DFT results

Formula & Symmetry & Case & Theory & Remark & Isotropic hyperfine coupling constant of ⁶⁷Zn [MHz] & b(⁶⁷Zn) (hyperfine convention A∥ = a + 2b) [MHz] \\
\hline
zinc(II) oxide (ZnO) & - & Sn(Zn)-Va(Zn) pair, charge +2, spin 1, about Cs symmetry, nucleus: Zn with 4 O at 1.94 to 2.02 Å, 2.02 Å from the atom with the most spin, mean of 2 alike & HSE06 hybrid DFT & the isotropic part lacks core polarization & -8.64 & 1.03 \\
IGZO (InGaZnO4) & P2/m, no. 10 & point defect Au(Ga), Ga and Zn ordered in rows, charge +1, spin 1/2, about Cs symmetry, nucleus: Zn with 4 O at 1.95 to 2.00 Å, 2.0 Å from the atom with the most spin, mean of 2 alike & DD-PBE0 on HSE06 geometries & the isotropic part lacks core polarization & -11.0 & 1.93 \\